Q: What does LAK on r2SCAN geometries give for an O atom (bonded to 1 In, 1 Ga and 1 Zn; 2.20 Å from the defect) at interstitial H (charge -1; as a hydroxyl; nearest metals Ga at 2.5 Å, Ga at 2.5 Å, Ga at 2.8 Å, Ga at 2.9 Å and In at 3.0 Å) in a-InGaZnO4 (remark: such values missed their lab check; a learned potential made the glass; metals trap two of the electrons, and in HSE06 such forms are almost never as stable as charge +1; includes a lasting rearrangement of the glass)?
A: The nuclear quadrupole coupling constant C_Q of ¹⁷O is 2.86 MHz.

Task: estimate the r2SCAN+rVV10 result for the reaction C2H3O2* + H2O → AcOH + OH* at a full inhibitor layer of acetic acid (bound by AcOH + OH* → C2H3O2* + H2O; 0.7 per nm²) on methyl-functionalized amorphous SiO2 (model of SiOCH) with 2.8 Si-CH3/nm² and 1.4 OH/nm² (supercell area of 1.45 nm²) (remark: this method missed its lab check on layers' densities and losses; one patch of a glass that a learned potential made; the slab may have a lower form).
Answer: transition-state energy relative to the adsorbed state 0.48 eV, ETS − E(separated reactants) -0.05 eV, reaction energy from the separated reactants to the adsorbed products -0.51 eV, E(separated products) − E(separated reactants) -0.01 eV and E_des of the gaseous product 0.50 eV